{"formula": "In8Sn3", "sg": "C2/m", "case": "(110) surface, 13.0 Å film", "xc": "r²SCAN", "mean NN distance [angstrom]": 3.155, "distance between the top and bottom atomic planes of the slab [angstrom]": 12.04, "closest atom–atom distance [angstrom]": 3.108}
{"formula": "AgAs2", "sg": "P21/c", "xc": "r²SCAN+D3(BJ)", "calculated bandgap energy [eV]": 0.57}
{"formula": "Al6Ag5", "sg": "C2/m, monoclinic", "case": "Ge-on-Al substitution (Ge_Al) (next to 2 Ag and 10 Al), 1 in 18", "xc": "HISS+SOC", "N(E) within ~0.4 eV of E_F [states/eV per atom]": 0.240}
{"formula": "Ce2TeSeCl2", "sg": "P4mm, tetragonal", "xc": "SevenNet-l3i5 (machine-learned potential)", "mixing energy relative to CeTeCl and CeSeCl in the P4/nmm structure [meV/atom]": 21.46}